DFT results

According to r2SCAN, Cu2IO6 in C2/m has a net moment of 0.33 μB/atom.